Computed values

| Formula | Symmetry | System | Functional | Remark | Highest Γ-point phonon frequency [cm^-1] |
|---|---|---|---|---|---|
| Mo2SSe2Te | R3m | -1.2% (0001) biaxial strain | r²SCAN+D3(BJ) | without LO-TO splitting | 437 |
| Au2MgSiTe4 | I-4 | - | GGA-PBEsol | without LO-TO splitting | 325 |